Computed values

Calculations on marcasite-type FeSe2 (Pnnm, orthorhombic) (+1.5% [001] uniaxial strain) with MACE-MPA-0 (machine-learned potential) (remark: without LO-TO splitting) yield a highest-frequency Γ mode without LO–TO splitting of 237 cm-1.

Calculations on MgCuF3 (P2/m, monoclinic) with PET-MAD-S 1.6 (machine-learned potential) (remark: without LO-TO splitting) yield a highest-frequency Γ mode without LO–TO splitting of 628 cm-1.